r²SCAN predicts that V5Co (Cmmm) has a maximum magnetic moment on an individual atom of 1.20 Bohr magnetons, a magnetization of 0.04 T, a magnitude of the spin polarization at the Fermi level of 27 % and a lowest energy among non-FM spin configurations, referenced to FM of 30 meV per magnetic atom.

a photovoltaic cell's simulation (drift-diffusion from r2SCAN and HSE06, with an input set by hand) gives GeSi7 (P-43m) (light: 520, lifetime: 1, gap: HSE06, bands: semilocal, shift: 0.16) (remark: with an input set by hand) a laser power converter efficiency at a wavelength of 520 nm of 13.2 %, a PV cell open circuit voltage under laser light (λ = 520 nm) of 0.53 V, a short-circuit current per unit incident power under 520 nm laser illumination of 349 mA/W and a fill factor (FF) under a 520 nm laser of 71 %.

r²SCAN predicts that Fe5B2 (C2/c) has a magnetic moment of 1.7 μ_B/atom.

r²SCAN gives the (001) NbNi surface (Cmcm) (non-spin-polarized) a work function Φ of 4.5 eV.

r²SCAN predicts that the (010) CsNaZn3O4 surface (Cm) has a surface energy σ of 0.7 J/m².

r²SCAN predicts that elpasolite Rb2NaScF6 has a modulus of rigidity (G) of 27 GPa and an E-modulus of 68 GPa.

r²SCAN gives the (001) layered perovskite Sr2VO4 surface a surface energy σ of 0.7 J/m².

a learned potential, quasi-harmonic to first order, on a structure that the potential relaxed and DFT didn't gives zinc-blende ZnSe an α_L (directional avg., 300 K, ML potential) of 6.8 ×10⁻⁶ K⁻¹, an average coefficient of linear thermal expansion between 300 and 1000 K from a machine-learned interatomic potential of 7.3 ×10⁻⁶ K⁻¹, an average Grüneisen parameter at 300 K from a machine-learning potential of 0.80, a (∂P/∂T)_V at 300 K from a machine-learned interatomic potential of 1.39 MPa/K, a linear thermal expansion coefficient along the a axis at 300 K from a machine-learning potential of 6.8 ×10⁻⁶ K⁻¹ and an α_b (300 K, MLIP) of 6.8 ×10⁻⁶ K⁻¹. Measurements on ZnSe (F-43m) find a linear thermal expansion coefficient of 7.7 10⁻⁶/K (Kodak Irtran 4), a Grüneisen parameter of 0.75 (high-temperature value, thermal expansion) and a linear thermal expansion coefficient of 7 10⁻⁶/K (300 K).